Simulation summary

formula & system & method & result \\
\hline
clean Al(111) surface after addition of 4.8 Br/nm² & recoil ejection of Br from the surface, kick along the outward normal to the Br atom, which has 1 Br-Al bond to the surface and is outermost, 0.83 nm² cell at 0 K, one trajectory after a recoil of 3.912 eV, the departing fragment being the kicked atoms with any ligands that hung on them, less any that have broken away & r2SCAN molecular dynamics & sphere-integrated spin magnetization of the escaping fragment at 16.99 fs 0.00 μ_B; sphere-integrated spin magnetization of the escaping fragment at 36.05 fs 0.00 μ_B; sphere-integrated spin magnetization of the escaping fragment at 57.65 fs 0.00 μ_B; sphere-integrated spin magnetization of the escaping fragment at 81.03 fs 0.00 μ_B; sphere-integrated spin magnetization of the escaping fragment at 108.3 fs 0.06 μ_B; sphere-integrated spin magnetization of the escaping fragment at 143.36 fs 0.08 μ_B \\
(2×1)-reconstructed germanium (100) surface with one chlorine atom bonded to each dimer atom & recoil ejection of GeCl from the surface, kick 25° from the outward normal at a random open azimuth to the group GeCl as a whole, which has 3 Ge-Ge bonds to the surface and whose Ge lies 2.03 Å below the highest atom, 1.28 nm² cell at 0 K, one trajectory after a recoil of 6.356 eV, the departing fragment being the kicked atoms with any ligands that hung on them, less any that have broken away & r2SCAN molecular dynamics & sphere-integrated spin magnetization of the escaping fragment at 198.44 fs 0.00 μ_B; sphere-integrated spin magnetization of the escaping fragment at 242.41 fs 0.00 μ_B; sphere-integrated spin magnetization of the escaping fragment at 304.89 fs 0.00 μ_B; sphere-integrated spin magnetization of the escaping fragment at 354.01 fs 0.00 μ_B \\